{"formula": "MnP-type palladium monogermanide", "xc": "r2SCAN+rVV10", "net magnetic moment μ [μ_B/atom]": 0.00}
{"formula": "cuprous aluminum tetrachloride (CuAlCl4)", "sg": "No. 82", "xc": "r2SCAN+rVV10", "net magnetic moment μ [μ_B/atom]": 0.00}
{"formula": "Na3AuS2", "sg": "No. 167", "xc": "r²SCAN", "net magnetic moment μ [μ_B/atom]": 0.00}
{"formula": "In2Ge3Te3O18", "sg": "No. 150", "xc": "r²SCAN", "net magnetic moment μ [μ_B/atom]": 0.00}
{"formula": "CsRh2As2", "sg": "No. 139", "xc": "GGA-PBE", "net magnetic moment μ [μ_B/atom]": 0.00}
{"formula": "Li16Ga15AlO32", "sg": "No. 166", "xc": "r²SCAN", "net magnetic moment μ [μ_B/atom]": 0.00}
{"formula": "γ-InSe", "sg": "R3m", "xc": "r2SCAN+rVV10", "net magnetic moment μ [μ_B/atom]": 0.00}
{"formula": "ThCoSi", "sg": "No. 109", "xc": "r2SCAN+rVV10", "net magnetic moment μ [μ_B/atom]": 0.25}
{"formula": "LiYS2", "sg": "No. 164", "xc": "r2SCAN+rVV10", "net magnetic moment μ [μ_B/atom]": 0.00}
{"formula": "Tb5Ni2Pb", "sg": "No. 140", "xc": "r²SCAN", "remark": "4f moments left out; the magnetic order is undecided", "net magnetic moment μ [μ_B/atom]": 0.06}
{"formula": "NaAu(IO3)4", "sg": "C2", "xc": "r²SCAN", "net magnetic moment μ [μ_B/atom]": 0.00}
{"formula": "ZnThN2", "sg": "P3m1", "xc": "HSE06+D3", "net magnetic moment μ [μ_B/atom]": 0.00}